[HSE06 hybrid DFT] NbRu2Ni [P4/mmm], Zr substituting for Nb, 1 in 8: density of states within about 0.4 eV of the Fermi energy = 0.587 states/eV per atom
[r2SCAN meta-GGA] Y₅Rh₂Ag [Fmmm, No. 69]: density of states within about 0.4 eV of the Fermi energy = 0.846 states/eV per atom
[mTASK] Heusler TiFe₂Al, neutral Al on the Fe site, cell size N_atoms = 32 (remark: doubtful): density of states within about 0.4 eV of the Fermi energy = 0.729 states/eV per atom, electron spin polarization in an energy window around E_F = -42.23 %, total spin moment per cell = 25.29 μB, largest on-site spin moment = 2.389 μB
[DFT (PBEsol)] Au₁₂In₃Bi [Amm2, No. 38], neutral In-site vacancy (site 2 of 2), cell size N_atoms = 32: density of states within about 0.4 eV of the Fermi energy = 0.298 states/eV per atom
[TM] Ni₂CuAl₃ [P2₁/m, No. 11]: density of states within about 0.4 eV of the Fermi energy = 0.300 states/eV per atom
[vdW-DF-cx] TiMoSe₄ [Cm, No. 8], neutral Se on the Mo site, cell size N_atoms = 36: density of states within about 0.4 eV of the Fermi energy = 0.489 states/eV per atom
[WC] orthorhombic platinum silicide [Pnma, No. 62]: density of states within about 0.4 eV of the Fermi energy = 0.255 states/eV per atom
[DFT (PBEsol)] LaGa₃Al [I4mm, No. 107], neutral interstitial Al, cell size N_atoms = 25: density of states within about 0.4 eV of the Fermi energy = 0.456 states/eV per atom